Relaxed structures from a DFT study of Ir(EtCp)(chd) adsorbed on Ir(111) precovered with 5.6 CO per nm²

They can include metastable forms and reference structures, such as a clean host or a free molecule. Learned potentials proposed many of the starting structures, and made any amorphous part.

A slab (C22H17Ir151O9), relaxed in rev-vdW-DF2 with the first 100 atoms held:
199
Lattice="13.643 0 0 -6.8215 11.8152 0 0 0 32.5" pbc="T T F"
Ir 1.364 0.788 6
Ir 4.093 0.788 6
Ir 6.821 0.788 6
Ir 9.55 0.788 6
Ir 12.279 0.788 6
Ir 0 3.151 6
Ir 2.729 3.151 6
Ir 5.457 3.151 6
Ir 8.186 3.151 6
Ir 10.914 3.151 6
Ir -1.364 5.514 6
Ir 1.364 5.514 6
Ir 4.093 5.514 6
Ir 6.822 5.514 6
Ir 9.55 5.514 6
Ir -2.729 7.877 6
Ir 0 7.877 6
Ir 2.729 7.877 6
Ir 5.457 7.877 6
Ir 8.186 7.877 6
Ir -4.093 10.24 6
Ir -1.364 10.24 6
Ir 1.364 10.24 6
Ir 4.093 10.24 6
Ir 6.822 10.24 6
Ir 0 0 8.228
Ir 2.729 0 8.228
Ir 5.457 0 8.228
Ir 8.186 0 8.228
Ir 10.914 0 8.228
Ir -1.364 2.363 8.228
Ir 1.364 2.363 8.228
Ir 4.093 2.363 8.228
Ir 6.822 2.363 8.228
Ir 9.55 2.363 8.228
Ir -2.729 4.726 8.228
Ir 0 4.726 8.228
Ir 2.729 4.726 8.228
Ir 5.457 4.726 8.228
Ir 8.186 4.726 8.228
Ir -4.093 7.089 8.228
Ir -1.364 7.089 8.228
Ir 1.364 7.089 8.228
Ir 4.093 7.089 8.228
Ir 6.821 7.089 8.228
Ir -5.457 9.452 8.228
Ir -2.729 9.452 8.228
Ir 0 9.452 8.228
Ir 2.729 9.452 8.228
Ir 5.457 9.452 8.228
Ir 0 1.575 10.456
Ir 2.729 1.575 10.456
Ir 5.457 1.575 10.456
Ir 8.186 1.575 10.456
Ir 10.914 1.575 10.456
Ir -1.364 3.938 10.456
Ir 1.364 3.938 10.456
Ir 4.093 3.938 10.456
Ir 6.822 3.938 10.456
Ir 9.55 3.938 10.456
Ir -2.729 6.301 10.456
Ir 0 6.301 10.456
Ir 2.729 6.301 10.456
Ir 5.457 6.301 10.456
Ir 8.186 6.301 10.456
Ir -4.093 8.665 10.456
Ir -1.364 8.665 10.456
Ir 1.364 8.665 10.456
Ir 4.093 8.665 10.456
Ir 6.821 8.665 10.456
Ir -5.457 11.027 10.456
Ir -2.729 11.027 10.456
Ir 0 11.027 10.456
Ir 2.729 11.027 10.456
Ir 5.457 11.027 10.456
Ir 1.364 0.788 12.684
Ir 4.093 0.788 12.684
Ir 6.821 0.788 12.684
Ir 9.55 0.788 12.684
Ir 12.279 0.788 12.684
Ir 0 3.151 12.684
Ir 2.729 3.151 12.684
Ir 5.457 3.151 12.684
Ir 8.186 3.151 12.684
Ir 10.914 3.151 12.684
Ir -1.364 5.514 12.684
Ir 1.364 5.514 12.684
Ir 4.093 5.514 12.684
Ir 6.822 5.514 12.684
Ir 9.55 5.514 12.684
Ir -2.729 7.877 12.684
Ir 0 7.877 12.684
Ir 2.729 7.877 12.684
Ir 5.457 7.877 12.684
Ir 8.186 7.877 12.684
Ir -4.093 10.24 12.684
Ir -1.364 10.24 12.684
Ir 1.364 10.24 12.684
Ir 4.093 10.24 12.684
Ir 6.822 10.24 12.684
Ir 2.73 0.006 14.896
Ir 5.46 0.006 14.903
Ir 10.933 0.009 14.922
Ir 13.629 0 14.901
Ir 1.379 2.368 14.932
Ir 4.074 2.371 14.927
Ir 6.812 2.379 14.899
Ir 9.555 2.361 14.892
Ir 12.273 2.351 14.905
Ir -2.73 4.732 14.893
Ir 0.005 4.719 14.895
Ir 2.73 4.704 14.929
Ir 8.173 4.725 14.9
Ir -4.082 7.094 14.926
Ir -1.384 7.081 14.901
Ir 1.37 7.079 14.889
Ir 4.107 7.069 14.907
Ir 6.819 7.078 14.898
Ir -5.456 9.448 14.892
Ir -2.745 9.438 14.901
Ir -0.01 9.461 14.898
Ir 2.734 9.454 14.879
Ir 5.459 9.457 14.89
Ir 1.359 11.814 14.899
Ir 5.467 4.729 14.96
Ir 8.176 1.553 17.04
Ir -1.376 3.934 17.041
Ir 9.563 3.947 17.041
Ir 6.827 8.674 17.04
Ir -5.467 11.022 17.04
Ir -2.711 11.02 17.049
Ir 2.717 11.007 17.048
Ir 5.477 1.547 17.055
Ir -0.018 1.565 17.06
Ir 0.017 6.337 17.057
Ir 2.703 6.34 17.064
Ir 8.193 6.302 17.059
Ir -1.349 8.667 17.059
Ir 1.366 8.663 17.056
Ir 4.059 8.672 17.051
Ir 0.008 11.016 17.176
Ir 2.717 1.526 17.304
Ir 10.897 1.594 17.31
Ir 4.087 3.94 17.263
Ir 6.871 3.914 17.303
Ir 1.314 3.962 17.303
Ir -2.708 6.289 17.307
Ir 5.465 6.361 17.299
Ir -4.101 8.69 17.301
Ir 5.459 11.004 17.31
C 2.694 1.228 19.118
C 10.735 1.705 19.138
C 7.153 3.753 19.117
C 1.029 4.021 19.121
C 4.095 3.959 19.106
C -2.606 6.149 19.135
C 5.584 6.635 19.119
C -4.262 8.84 19.125
C 5.513 10.824 19.14
H 7.185 0.281 19.52
C 0.094 11.031 19.454
H 2.125 10.036 19.771
H 0.551 6.869 19.895
C 1.047 9.993 19.916
H 2.885 7.726 20.046
C -1.199 10.6 19.994
H -2.12 11.178 19.95
O 2.687 1.02 20.261
O 10.612 1.763 20.291
O 7.333 3.637 20.258
O 4.098 3.973 20.265
O 0.841 4.058 20.266
O -2.533 6.073 20.291
O 5.676 6.811 20.261
O -4.366 8.946 20.276
O 5.524 10.702 20.293
C 0.328 8.88 20.441
C -1.064 9.289 20.526
C 0.839 7.513 20.754
H -1.87 8.666 20.907
C 2.347 7.428 20.961
H 2.648 6.399 21.201
H 0.291 7.108 21.621
H 2.679 8.085 21.779
Ir 0.111 10.625 21.82
H 2.583 11.72 22.729
H 7.394 1.41 22.868
C 7.36 0.377 23.225
C 1.669 11.313 23.173
H 5.163 0.286 23.504
C -0.711 11.563 23.541
H -1.535 9.576 23.788
C -0.595 10.136 23.755
H 2.604 9.522 23.893
C 1.867 10.258 24.247
H 0.596 8.485 24.418
C 0.532 9.569 24.594
H 2.31 10.735 25.14
H 0.281 9.694 25.663

A slab (C22H17Ir151O9), relaxed in rev-vdW-DF2 with the first 100 atoms held:
199
Lattice="13.643 0 0 -6.8215 11.8152 0 0 0 32.5" pbc="T T F"
Ir 1.364 0.788 6
Ir 4.093 0.788 6
Ir 6.821 0.788 6
Ir 9.55 0.788 6
Ir 12.279 0.788 6
Ir 0 3.151 6
Ir 2.729 3.151 6
Ir 5.457 3.151 6
Ir 8.186 3.151 6
Ir 10.914 3.151 6
Ir -1.364 5.514 6
Ir 1.364 5.514 6
Ir 4.093 5.514 6
Ir 6.822 5.514 6
Ir 9.55 5.514 6
Ir -2.729 7.877 6
Ir 0 7.877 6
Ir 2.729 7.877 6
Ir 5.457 7.877 6
Ir 8.186 7.877 6
Ir -4.093 10.24 6
Ir -1.364 10.24 6
Ir 1.364 10.24 6
Ir 4.093 10.24 6
Ir 6.822 10.24 6
Ir 0 0 8.228
Ir 2.729 0 8.228
Ir 5.457 0 8.228
Ir 8.186 0 8.228
Ir 10.914 0 8.228
Ir -1.364 2.363 8.228
Ir 1.364 2.363 8.228
Ir 4.093 2.363 8.228
Ir 6.822 2.363 8.228
Ir 9.55 2.363 8.228
Ir -2.729 4.726 8.228
Ir 0 4.726 8.228
Ir 2.729 4.726 8.228
Ir 5.457 4.726 8.228
Ir 8.186 4.726 8.228
Ir -4.093 7.089 8.228
Ir -1.364 7.089 8.228
Ir 1.364 7.089 8.228
Ir 4.093 7.089 8.228
Ir 6.821 7.089 8.228
Ir -5.457 9.452 8.228
Ir -2.729 9.452 8.228
Ir 0 9.452 8.228
Ir 2.729 9.452 8.228
Ir 5.457 9.452 8.228
Ir 0 1.575 10.456
Ir 2.729 1.575 10.456
Ir 5.457 1.575 10.456
Ir 8.186 1.575 10.456
Ir 10.914 1.575 10.456
Ir -1.364 3.938 10.456
Ir 1.364 3.938 10.456
Ir 4.093 3.938 10.456
Ir 6.822 3.938 10.456
Ir 9.55 3.938 10.456
Ir -2.729 6.301 10.456
Ir 0 6.301 10.456
Ir 2.729 6.301 10.456
Ir 5.457 6.301 10.456
Ir 8.186 6.301 10.456
Ir -4.093 8.665 10.456
Ir -1.364 8.665 10.456
Ir 1.364 8.665 10.456
Ir 4.093 8.665 10.456
Ir 6.821 8.665 10.456
Ir -5.457 11.027 10.456
Ir -2.729 11.027 10.456
Ir 0 11.027 10.456
Ir 2.729 11.027 10.456
Ir 5.457 11.027 10.456
Ir 1.364 0.788 12.684
Ir 4.093 0.788 12.684
Ir 6.821 0.788 12.684
Ir 9.55 0.788 12.684
Ir 12.279 0.788 12.684
Ir 0 3.151 12.684
Ir 2.729 3.151 12.684
Ir 5.457 3.151 12.684
Ir 8.186 3.151 12.684
Ir 10.914 3.151 12.684
Ir -1.364 5.514 12.684
Ir 1.364 5.514 12.684
Ir 4.093 5.514 12.684
Ir 6.822 5.514 12.684
Ir 9.55 5.514 12.684
Ir -2.729 7.877 12.684
Ir 0 7.877 12.684
Ir 2.729 7.877 12.684
Ir 5.457 7.877 12.684
Ir 8.186 7.877 12.684
Ir -4.093 10.24 12.684
Ir -1.364 10.24 12.684
Ir 1.364 10.24 12.684
Ir 4.093 10.24 12.684
Ir 6.822 10.24 12.684
Ir 2.72 0.012 14.904
Ir 5.457 -0.001 14.896
Ir 10.94 0.013 14.928
Ir 13.629 0.006 14.925
Ir 12.279 2.348 14.931
Ir 4.076 2.367 14.897
Ir 6.82 2.376 14.886
Ir 9.558 2.364 14.891
Ir -2.724 4.728 14.901
Ir 0.006 4.709 14.906
Ir 2.727 4.711 14.899
Ir 5.469 4.73 14.928
Ir 8.172 4.725 14.906
Ir -4.085 7.092 14.928
Ir -1.385 7.08 14.903
Ir 1.361 7.082 14.884
Ir 4.107 7.078 14.896
Ir 6.819 7.077 14.903
Ir -2.748 9.438 14.901
Ir -5.457 9.455 14.901
Ir -0.009 9.461 14.902
Ir 2.733 9.455 14.878
Ir 5.462 9.458 14.891
Ir 1.36 11.812 14.895
Ir 1.373 2.365 14.955
Ir 5.474 1.569 17.039
Ir 8.169 1.562 17.03
Ir 9.552 3.949 17.048
Ir 4.06 8.658 17.045
Ir 6.823 8.66 17.048
Ir -2.717 11.019 17.049
Ir 2.703 11 17.045
Ir 4.099 3.944 17.063
Ir -1.375 3.953 17.056
Ir 0.016 6.335 17.058
Ir 2.719 6.333 17.052
Ir 8.182 6.296 17.064
Ir -1.345 8.67 17.061
Ir 1.362 8.663 17.056
Ir -5.451 11.014 17.055
Ir 0.003 11.018 17.173
Ir -0.009 1.573 17.259
Ir 2.78 1.559 17.302
Ir 10.861 1.592 17.306
Ir 6.834 3.917 17.31
Ir 1.373 4.004 17.304
Ir -2.71 6.288 17.309
Ir 5.449 6.326 17.3
Ir -4.105 8.688 17.305
Ir 5.439 10.973 17.307
C 3.062 1.479 19.117
C -0.015 1.56 19.103
C 10.532 1.646 19.117
C 6.924 3.677 19.131
C 1.444 4.239 19.129
C -2.593 6.159 19.137
C 5.462 6.441 19.136
C -4.246 8.835 19.129
C 5.355 10.666 19.121
C 0.039 11.107 19.438
H 7.063 0.373 19.485
H 2.122 10.247 19.805
C 1.047 10.146 19.946
H -2.184 11.136 19.915
H 0.753 7.002 20.023
C -1.231 10.616 19.982
H 3.021 8.032 20.171
O 3.254 1.426 20.262
O -0.022 1.55 20.261
O 10.3 1.661 20.255
O 6.979 3.497 20.277
O 1.502 4.388 20.278
O -2.508 6.09 20.294
O 5.492 6.508 20.293
O -4.333 8.941 20.283
O 5.269 10.462 20.26
C 0.391 9.011 20.499
C -1.023 9.336 20.561
C 0.986 7.69 20.862
H -1.794 8.678 20.956
C 2.493 7.721 21.087
H 2.865 6.725 21.36
H 0.458 7.28 21.738
Ir 0.056 10.789 21.814
H 2.764 8.426 21.888
H 9.298 0.182 22.718
H 7.242 1.627 22.749
C 7.232 0.613 23.155
C 1.567 11.584 23.164
H 5.033 0.468 23.394
C -0.827 11.775 23.476
H -1.598 9.779 23.799
C -0.674 10.365 23.757
H 2.537 9.851 23.972
C 1.775 10.579 24.284
H 0.551 8.779 24.512
C 0.453 9.868 24.639
H 2.19 11.104 25.163
H 0.18 10.031 25.697

A slab (C22H17Ir151O9), relaxed in rev-vdW-DF2 with the first 100 atoms held:
199
Lattice="13.643 0 0 -6.8215 11.8152 0 0 0 32.5" pbc="T T F"
Ir 1.364 0.788 6
Ir 4.093 0.788 6
Ir 6.821 0.788 6
Ir 9.55 0.788 6
Ir 12.279 0.788 6
Ir 0 3.151 6
Ir 2.729 3.151 6
Ir 5.457 3.151 6
Ir 8.186 3.151 6
Ir 10.914 3.151 6
Ir -1.364 5.514 6
Ir 1.364 5.514 6
Ir 4.093 5.514 6
Ir 6.822 5.514 6
Ir 9.55 5.514 6
Ir -2.729 7.877 6
Ir 0 7.877 6
Ir 2.729 7.877 6
Ir 5.457 7.877 6
Ir 8.186 7.877 6
Ir -4.093 10.24 6
Ir -1.364 10.24 6
Ir 1.364 10.24 6
Ir 4.093 10.24 6
Ir 6.822 10.24 6
Ir 0 0 8.228
Ir 2.729 0 8.228
Ir 5.457 0 8.228
Ir 8.186 0 8.228
Ir 10.914 0 8.228
Ir -1.364 2.363 8.228
Ir 1.364 2.363 8.228
Ir 4.093 2.363 8.228
Ir 6.822 2.363 8.228
Ir 9.55 2.363 8.228
Ir -2.729 4.726 8.228
Ir 0 4.726 8.228
Ir 2.729 4.726 8.228
Ir 5.457 4.726 8.228
Ir 8.186 4.726 8.228
Ir -4.093 7.089 8.228
Ir -1.364 7.089 8.228
Ir 1.364 7.089 8.228
Ir 4.093 7.089 8.228
Ir 6.821 7.089 8.228
Ir -5.457 9.452 8.228
Ir -2.729 9.452 8.228
Ir 0 9.452 8.228
Ir 2.729 9.452 8.228
Ir 5.457 9.452 8.228
Ir 0 1.575 10.456
Ir 2.729 1.575 10.456
Ir 5.457 1.575 10.456
Ir 8.186 1.575 10.456
Ir 10.914 1.575 10.456
Ir -1.364 3.938 10.456
Ir 1.364 3.938 10.456
Ir 4.093 3.938 10.456
Ir 6.822 3.938 10.456
Ir 9.55 3.938 10.456
Ir -2.729 6.301 10.456
Ir 0 6.301 10.456
Ir 2.729 6.301 10.456
Ir 5.457 6.301 10.456
Ir 8.186 6.301 10.456
Ir -4.093 8.665 10.456
Ir -1.364 8.665 10.456
Ir 1.364 8.665 10.456
Ir 4.093 8.665 10.456
Ir 6.821 8.665 10.456
Ir -5.457 11.027 10.456
Ir -2.729 11.027 10.456
Ir 0 11.027 10.456
Ir 2.729 11.027 10.456
Ir 5.457 11.027 10.456
Ir 1.364 0.788 12.684
Ir 4.093 0.788 12.684
Ir 6.821 0.788 12.684
Ir 9.55 0.788 12.684
Ir 12.279 0.788 12.684
Ir 0 3.151 12.684
Ir 2.729 3.151 12.684
Ir 5.457 3.151 12.684
Ir 8.186 3.151 12.684
Ir 10.914 3.151 12.684
Ir -1.364 5.514 12.684
Ir 1.364 5.514 12.684
Ir 4.093 5.514 12.684
Ir 6.822 5.514 12.684
Ir 9.55 5.514 12.684
Ir -2.729 7.877 12.684
Ir 0 7.877 12.684
Ir 2.729 7.877 12.684
Ir 5.457 7.877 12.684
Ir 8.186 7.877 12.684
Ir -4.093 10.24 12.684
Ir -1.364 10.24 12.684
Ir 1.364 10.24 12.684
Ir 4.093 10.24 12.684
Ir 6.822 10.24 12.684
Ir 5.448 0.018 14.92
Ir 8.177 0.004 14.886
Ir 10.915 0.006 14.883
Ir -1.363 2.365 14.892
Ir 1.375 2.363 14.898
Ir 4.099 2.358 14.912
Ir 6.813 2.361 14.894
Ir 9.554 2.384 14.915
Ir 0.021 4.73 14.93
Ir 2.715 4.736 14.931
Ir 5.447 4.741 14.905
Ir 8.193 4.723 14.89
Ir 10.912 4.721 14.896
Ir -4.091 7.097 14.889
Ir -1.361 7.09 14.896
Ir 1.357 7.065 14.922
Ir 4.102 7.072 14.92
Ir 6.816 7.089 14.895
Ir -0.008 9.449 14.893
Ir 2.728 9.434 14.882
Ir 5.466 9.448 14.889
Ir -5.435 9.465 14.933
Ir -2.747 9.455 14.923
Ir -6.81 11.812 14.894
Ir -4.084 11.799 14.927
Ir -0.031 1.572 17.048
Ir 6.83 3.942 17.044
Ir -2.736 6.296 17.036
Ir 8.188 6.295 17.033
Ir 2.728 1.585 17.057
Ir 8.2 1.558 17.056
Ir 10.909 1.556 17.097
Ir -1.382 3.907 17.059
Ir 4.102 3.933 17.06
Ir -1.342 8.671 17.052
Ir 1.365 8.701 17.061
Ir 4.096 8.703 17.058
Ir 6.794 8.673 17.059
Ir 0.038 11.018 17.072
Ir 2.726 11.019 17.051
Ir 5.428 11.024 17.065
Ir 5.48 1.617 17.313
Ir 1.356 3.893 17.303
Ir 9.55 3.939 17.307
Ir -0.048 6.319 17.294
Ir 2.735 6.326 17.273
Ir 5.492 6.305 17.305
Ir -4.104 8.617 17.298
Ir -5.497 11.05 17.295
Ir -2.706 11.027 17.283
C 5.613 1.882 19.127
C 1.353 3.638 19.127
C 9.548 4.163 19.128
C -0.348 6.342 19.113
C 5.78 6.295 19.126
C 2.762 6.482 19.108
C -4.139 8.317 19.118
C -2.561 10.969 19.115
C -5.623 11.171 19.123
H 0.364 11.033 19.329
C 10.786 1.188 19.996
H 11.362 2.111 19.992
H 1.216 8.829 20.043
H 5.577 11.431 20.031
C 4.521 11.678 20.051
C 9.366 1.066 20.214
C 3.444 10.749 20.232
H 8.65 1.882 20.264
O 5.721 2.064 20.269
O 1.341 3.47 20.274
O 9.552 4.314 20.28
O -0.55 6.34 20.254
O 5.975 6.295 20.268
O 2.777 6.59 20.262
O -4.169 8.12 20.259
H 3.544 9.667 20.283
O -2.466 10.929 20.27
O -5.707 11.247 20.279
C 2.195 11.484 20.287
C 0.814 10.936 20.367
C 0.72 9.478 20.783
H -0.329 9.159 20.854
H 0.19 11.586 21
H 1.201 9.306 21.758
Ir 10.278 0.215 22.027
H 8.99 2.268 23.48
H 3.993 9.684 23.488
C 9.428 1.289 23.696
H 11.496 2.128 23.745
C 3.61 10.688 23.7
C 10.86 1.244 23.807
H 5.67 11.563 23.755
C 4.594 11.734 23.806
H 7.546 0.333 24.064
H 1.618 10.009 24.12
C 8.556 0.345 24.502
C 2.336 10.741 24.521
H 8.443 0.742 25.528
H 2.561 10.416 25.553

A slab (C22H17Ir151O9), relaxed in rev-vdW-DF2 with the first 100 atoms held:
199
Lattice="13.643 0 0 -6.8215 11.8152 0 0 0 32.5" pbc="T T F"
Ir 1.364 0.788 6
Ir 4.093 0.788 6
Ir 6.821 0.788 6
Ir 9.55 0.788 6
Ir 12.279 0.788 6
Ir 0 3.151 6
Ir 2.729 3.151 6
Ir 5.457 3.151 6
Ir 8.186 3.151 6
Ir 10.914 3.151 6
Ir -1.364 5.514 6
Ir 1.364 5.514 6
Ir 4.093 5.514 6
Ir 6.822 5.514 6
Ir 9.55 5.514 6
Ir -2.729 7.877 6
Ir 0 7.877 6
Ir 2.729 7.877 6
Ir 5.457 7.877 6
Ir 8.186 7.877 6
Ir -4.093 10.24 6
Ir -1.364 10.24 6
Ir 1.364 10.24 6
Ir 4.093 10.24 6
Ir 6.822 10.24 6
Ir 0 0 8.228
Ir 2.729 0 8.228
Ir 5.457 0 8.228
Ir 8.186 0 8.228
Ir 10.914 0 8.228
Ir -1.364 2.363 8.228
Ir 1.364 2.363 8.228
Ir 4.093 2.363 8.228
Ir 6.822 2.363 8.228
Ir 9.55 2.363 8.228
Ir -2.729 4.726 8.228
Ir 0 4.726 8.228
Ir 2.729 4.726 8.228
Ir 5.457 4.726 8.228
Ir 8.186 4.726 8.228
Ir -4.093 7.089 8.228
Ir -1.364 7.089 8.228
Ir 1.364 7.089 8.228
Ir 4.093 7.089 8.228
Ir 6.821 7.089 8.228
Ir -5.457 9.452 8.228
Ir -2.729 9.452 8.228
Ir 0 9.452 8.228
Ir 2.729 9.452 8.228
Ir 5.457 9.452 8.228
Ir 0 1.575 10.456
Ir 2.729 1.575 10.456
Ir 5.457 1.575 10.456
Ir 8.186 1.575 10.456
Ir 10.914 1.575 10.456
Ir -1.364 3.938 10.456
Ir 1.364 3.938 10.456
Ir 4.093 3.938 10.456
Ir 6.822 3.938 10.456
Ir 9.55 3.938 10.456
Ir -2.729 6.301 10.456
Ir 0 6.301 10.456
Ir 2.729 6.301 10.456
Ir 5.457 6.301 10.456
Ir 8.186 6.301 10.456
Ir -4.093 8.665 10.456
Ir -1.364 8.665 10.456
Ir 1.364 8.665 10.456
Ir 4.093 8.665 10.456
Ir 6.821 8.665 10.456
Ir -5.457 11.027 10.456
Ir -2.729 11.027 10.456
Ir 0 11.027 10.456
Ir 2.729 11.027 10.456
Ir 5.457 11.027 10.456
Ir 1.364 0.788 12.684
Ir 4.093 0.788 12.684
Ir 6.821 0.788 12.684
Ir 9.55 0.788 12.684
Ir 12.279 0.788 12.684
Ir 0 3.151 12.684
Ir 2.729 3.151 12.684
Ir 5.457 3.151 12.684
Ir 8.186 3.151 12.684
Ir 10.914 3.151 12.684
Ir -1.364 5.514 12.684
Ir 1.364 5.514 12.684
Ir 4.093 5.514 12.684
Ir 6.822 5.514 12.684
Ir 9.55 5.514 12.684
Ir -2.729 7.877 12.684
Ir 0 7.877 12.684
Ir 2.729 7.877 12.684
Ir 5.457 7.877 12.684
Ir 8.186 7.877 12.684
Ir -4.093 10.24 12.684
Ir -1.364 10.24 12.684
Ir 1.364 10.24 12.684
Ir 4.093 10.24 12.684
Ir 6.822 10.24 12.684
Ir 2.73 0.007 14.896
Ir 5.46 0.006 14.903
Ir 8.181 -0.001 14.898
Ir 10.934 0.01 14.921
Ir 13.629 0 14.902
Ir 1.379 2.369 14.932
Ir 4.074 2.372 14.927
Ir 6.813 2.379 14.898
Ir 9.556 2.361 14.891
Ir 12.273 2.351 14.905
Ir -2.729 4.733 14.894
Ir 0.005 4.72 14.896
Ir 2.73 4.704 14.929
Ir 8.173 4.726 14.9
Ir -4.082 7.094 14.926
Ir -1.383 7.081 14.901
Ir 1.37 7.079 14.889
Ir 4.108 7.07 14.907
Ir 6.82 7.078 14.898
Ir -5.455 9.448 14.892
Ir -2.744 9.439 14.901
Ir -0.009 9.462 14.898
Ir 2.735 9.454 14.879
Ir 5.46 9.457 14.89
Ir 5.467 4.729 14.96
Ir 8.177 1.554 17.039
Ir -1.375 3.934 17.041
Ir 9.563 3.948 17.041
Ir 6.829 8.674 17.04
Ir -5.466 11.022 17.041
Ir -2.711 11.02 17.05
Ir 2.718 11.008 17.046
Ir 5.477 1.547 17.055
Ir -0.017 1.566 17.061
Ir 0.018 6.338 17.056
Ir 2.704 6.341 17.064
Ir 8.194 6.303 17.059
Ir -1.348 8.668 17.059
Ir 1.366 8.663 17.055
Ir 4.06 8.672 17.051
Ir 0.008 11.017 17.174
Ir 2.717 1.527 17.304
Ir 10.898 1.595 17.31
Ir 4.088 3.941 17.263
Ir 6.872 3.914 17.304
Ir 1.314 3.963 17.303
Ir -2.707 6.29 17.307
Ir 5.466 6.362 17.299
Ir -4.1 8.691 17.302
Ir 5.46 11.005 17.311
C 2.694 1.233 19.119
C 10.732 1.705 19.138
C 7.155 3.747 19.117
C 1.032 4.034 19.122
C 4.097 3.962 19.106
C -2.593 6.157 19.136
C 5.594 6.633 19.118
C -4.24 8.842 19.127
C 5.509 10.825 19.141
C 0.106 11.048 19.442
H 7.196 0.3 19.49
H 2.147 10.061 19.723
C 1.074 10.021 19.901
H 0.586 6.9 19.973
H 2.921 7.776 20.042
C -1.171 10.629 20.028
H -2.094 11.204 19.994
O 2.687 1.028 20.262
O 10.607 1.762 20.291
O 7.335 3.627 20.258
O 4.101 3.978 20.265
O 0.845 4.08 20.266
O -2.511 6.086 20.292
O 5.694 6.807 20.26
O -4.328 8.95 20.28
O 5.517 10.702 20.294
C 0.372 8.924 20.476
C -1.017 9.335 20.595
C 0.895 7.565 20.808
C 2.409 7.49 20.975
H -1.811 8.723 21.015
H 2.722 6.466 21.224
H 0.373 7.181 21.7
H 2.76 8.162 21.774
Ir 0.206 10.715 21.806
H 9.525 0.049 22.551
H 7.508 1.539 22.742
C 7.504 0.519 23.135
C 1.819 11.464 23.055
H 5.326 0.414 23.531
C -0.541 11.702 23.535
H 2.815 9.713 23.79
C -0.396 10.284 23.788
H -1.327 9.715 23.889
C 2.085 10.45 24.154
H 0.848 8.667 24.437
C 0.778 9.756 24.587
H 2.562 10.963 25.008
H 0.578 9.907 25.663
